Simulation summary

| formula | space group | case | theory | remark | result |
|---|---|---|---|---|---|
| monoclinic hafnium dioxide | P21/c, no. 14 | Ni_Hf, charge 0, spin 1, about C1 symmetry, nucleus: O with 1 Ni at 1.86 Å and 2 Hf at 2.05 to 2.12 Å, 1.86 Å from the atom with the most spin | r2SCAN on HSE06 geometries | the ground state is unsure | eQV_zz/h at the ¹⁷O nucleus -5.77 MHz; net spin within the atom's Voronoi cell -0.018 electrons |
| low quartz (silicon dioxide) | - | nearest-neighbor O_i–O_i pair, charge +1, spin 1/2, about C2 symmetry, nucleus: O with 2 Si at 1.64 Å, 2.08 Å from the atom with the most spin, mean of 2 alike | r2SCAN on HSE06 geometries | the sign means little, as η is near 1 | eQV_zz/h at the ¹⁷O nucleus -4.85 MHz |